DFT results

## AlCuPtRh in No. 131
HSE06 hybrid DFT results
wavenumber of the lowest-lying optical phonon at the Brillouin zone centre (negative if imaginary): 78.26 cm^-1

## bismuth metasilicate in No. 36, -0.5% biaxial strain parallel to (100)
DFT (PBEsol) results
static dielectric constant ε0: 31.1
experiment: unstrained Bi2SiO5 (orthorhombic, Cmc21): static permittivity = 30

## Zn4Al in Cmmm
r2SCAN meta-GGA results
ΔHf: 0.10 eV per atom

## ordered Sr0.5Ca0.5SnTe1.5S0.5 in No. 6
r2SCAN meta-GGA results
directional harmonic mean hole mass ⟨1/mh*⟩⁻¹: 0.362 mₑ
highest phonon frequency at q = 0 for the cell used in the calculation: 215.6 cm^-1
ΔH_mix relative to SrCaSn2Te4 (P2/m) and SrCaSn2S4 (P2/m): 23.99 meV atom⁻¹